DFT results

compound & symmetry & case & functional & remark & result \\
\hline
Fe2PtNi4 & Cm, No. 8 & - & PET-OMat-S (machine-learned potential) & - & lowest zone-center optical phonon frequency (negative if imaginary) 102.5 cm^-1 \\
CoB (110) & Pnma, No. 62 & 3.9 Å thick film & MVS & - & total magnetic moment per atom 0.3 Bohr magnetons per atom \\
Cu2GeTe3 & Cm, No. 8 & - & TASK & - & N(E) within ~0.4 eV of E_F 0.159 states/eV per atom \\
Ag3VSe4 & P-43m & neutral Se interstitial, 32-atom cell, from the pure elements & r²SCAN & - & E_f 1.2 eV \\
In5GaP5As & Pmm2, No. 25 & neutral phosphorus vacancy defect (site 3 of 5), supercell size: 24 atoms, reference: pure elements & WC & doubtful: it includes the strain energy of another functional's geometry & E_f 2.2 eV \\
ZrCo2P2 & - & (100) film, film thickness ~7 Å, plane indexed on the ordered lattice, Cu replacing the outermost Co atoms & GGA-PBEsol & - & N(E) within ~0.2 eV of E_F 0.590 states/eV per atom \\
Y5AuTe4 (001) & I4/m, No. 87 & 12.1 Å thick film & r²SCAN & - & surface formation energy 0.6 J/m² \\
Ta7Mo & P2/m, No. 10 & - & HSE & - & N(E) within ~0.4 eV of E_F 0.919 states/eV per atom \\
ordered PtS0.5SeTe0.5 & Cm, No. 8 & antimony on the tellurium site (site 2 of 2), Sb doping level: 25% & r2SCAN+D3(BJ) & - & lattice parameter a 12.14 Å; lattice parameter b 3.758 Å; c lattice constant 12.37 Å; mean dopant-site bond length (CN = 3) 2.640 Å; relative change in volume per atom -2.226 % \\
Ni2SnAs & Pmmn & (001) surface, 6.5 Å film & mBEEF & doubtful & N(E) within ~0.2 eV of E_F 0.604 states/eV per atom \\
TiNiAg (110) & I4mm, No. 107 & 8.9 Å thick film & GGA-PBEsol & - & N(E) within ~0.2 eV of E_F 0.582 states/eV per atom \\
V4Pt5Pd & P4/mmm, No. 123 & iridium on the platinum site (site 3 of 3), Ir doping level: 20% & DFT-LDA & - & N(E) within ~0.4 eV of E_F 0.824 states/eV per atom \\